Simulation summary

Crystal & Space group & System & Functional & Remark & Result \\
\hline
amorphous Ga-Zn mixed oxide with a molar Ga-to-Zn ratio of 2:1 & - & O atom (bonded to 2 Ga and 1 Zn; 3.77 Å from the defect) at an O vacancy (charge +2; the missing O was bonded to 2 Ga and 1 Zn; nearest metals Ga at 1.9 Å, Ga at 2.0 Å, Zn at 2.0 Å, Zn at 3.2 Å and Ga at 3.3 Å) & LAK on r2SCAN geometries & such values missed their lab check; a learned potential made the glass; includes a lasting rearrangement of the glass & ¹⁷O C_Q 4.56 MHz \\
β-Si3N4 & P63/m & Al on Si's site next to a vacancy of N, on the N site with 3 Si neighbours at a mean 1.73 Å, net spin 0 μB at charge +2 and 1 μB at charge +1 & HISS & one charge is never the lowest (negative U); such barriers missed their lab check, and real ones can be far lower & nonradiative electron capture barrier in the Marcus approximation, charge state +2 before capture 0.79 eV; E$_b$,p (classical, CC diagram, q = +1 before capture) 0.00 eV; ΔE$_b$ for h⁺ capture (Marcus), initial charge state +1 0.00 eV \\
Al$_2$O$_3$ film on the Al$_{0.25}$Ga$_{0.75}$N(0001) substrate & - & Ga atom (bonded to 3 N at 1.99 to 2.12 Å and 1 Al at 2.76 Å; 1.8 Å from the defect's centre; 3.3 Å into the Al0.25Ga0.75N from the interface at the Ga face (0001) of Al0.25Ga0.75N) at an N vacancy (charge -1; 4.0 Å into the Al0.25Ga0.75N from the interface at the Ga face (0001) of Al0.25Ga0.75N) in a stack & r2SCAN ΔSCF on HSE06 geometries & atoms' shifts narrowly missed their lab check; one small model of the interface; the glass has partly ordered & Ga 2p CLS vs. the same atom with the defect absent -1.14 eV \\
splitting of Ge(OH)F$_2$-OSiH$_3$ (model cluster for the oxide of SiGe) at its Ge–O bond by HF together with H$_3$O⁺ in aqueous medium & - & reactants plus 3 explicit H2O, preformed etchant complex conc. 1 M, associative mechanism & ωB97M-V/C-PCM//B3LYP-D4 & this method missed its lab check & relative free energy of the product complex (PC) at 25 °C, with the sum of the isolated reactants set to zero -16.8 kJ/mol \\
α-cristobalite SiO2(101) with 4.9 single silanols per nm² & - & reaction O-H* + CoCl2(tmeda) → O-CoCl(tmeda)* + HCl (first ligand exchange; tmeda = tetramethylethylenediamine), 1.63 nm² cell & rev-vdW-DF2//r2SCAN+rVV10 & r2SCAN+rVV10 missed its lab check on barriers; the saddle may be that of another motion & activation energy from the adsorbed state 1.05 eV; transition-state energy relative to the separated reactants 0.01 eV; barrier for the back reaction of the adsorbed products 0.10 eV; ΔE‡_overall, largest rise from any state to a subsequent one, desorption step included 1.05 eV \\
amorphous In-Zn mixed oxide with a molar In-to-Zn ratio of 1:5 & - & O atom (bonded to 4 Zn; 3.41 Å from the defect) at an O vacancy (charge +2; the missing O was bonded to 4 Zn; nearest metals Zn at 1.7 Å, Zn at 2.4 Å, Zn at 2.7 Å, Zn at 2.9 Å and In at 3.1 Å) & LAK on r2SCAN geometries & such values missed their lab check; a learned potential made the glass; includes a lasting rearrangement of the glass & ¹⁷O C_Q 2.72 MHz \\
RuO$_2$ & P4$_2$/mnm, no. 136 & V_Ru–F complex, F in V_Ru (2 Ru, 2 O nearby), displaced host O, solution energy with vacancy formation, μ_F from F$_2$(g), μ_Ru = elemental Ru & r2SCAN meta-GGA & not checked against measurements; run without spin, though r2SCAN would give the crystal moments & E$_{sol}$ (no ZPE) 3.39 eV; zero-point-corrected energy of solution ΔE$_{sol}$ 3.42 eV \\
monoclinic ZrO$_2$ & P2$_1$/c, no. 14 & zirconium-site germanium neighboring zirconium-site germanium, charge -1, spin 1/2, about C1 symmetry, nucleus: Ge with 3 O at 1.83 to 1.87 Å, part of the defect and with the most spin & DD-PBE0 on HSE06 geometries & this charge is never the stable one & ⁷³Ge quadrupolar coupling constant 31.9 MHz; Voronoi spin population of the atom 0.476 electrons \\
gas-phase ion-pair formation e⁻ + Ni(NMe2) → Ni⁻ + NMe2⁺ (rearranged) + e⁻ & - & - & PBE0-D3(BJ)//ωB97X-D3(BJ) & not checked against measurements; the double hybrid and the other functionals disagree & thermodynamic threshold (T = 0 K) 6.96 eV \\
ZrSiO4 & I41/amd & F on O's site next to Y on Zr's site, charge +1, spin 1/2, about C1 symmetry, nucleus: O with 1 Si at 1.67 Å, 1 Zr at 2.20 Å and 1 Y at 2.62 Å, with the most spin & PBEsol on HSE06 geometries & - & isotropic part of the ¹⁷O hyperfine tensor -23.1 MHz; ¹⁷O dipolar hyperfine coupling T (A∥ = a$_{iso}$ + 2T) -50.8 MHz; e²qQ/h for ¹⁷O -4.41 MHz; Voronoi spin population of the atom 0.336 electrons \\
clean Cu$_2$O(111) & - & C atom (bonded to 2 H and 2 C; one of 2 alike) of intact adsorbed Ru(EtCp)2, adsorbate coverage of 0.81 per nm² & HSE06 ΔSCF on r2SCAN+rVV10 geometries & not checked against measurements; another termination may be more stable; the surface is metastable, as it has a lower form & core-level C 1s binding-energy shift (relative to C bonded to 2 H and 2 C in gaseous Ru(EtCp)2) -0.09 eV \\
shorted FeCAP made of (001)-oriented Pca21 ZrO$_2$ and Mo(110) electrodes & - & 8 cation planes thick, bcc Mo strained to fit the film, abrupt single-domain model, polarization counted from cubic fluorite, with 1/2 H added for each outermost cation at its top interface, polarized away from the top interface & TASK on r2SCAN+rVV10 geometries & not checked against measurements & E$_z$ in the film (+z along the out-of-plane polarization) -0.9 MV/cm \\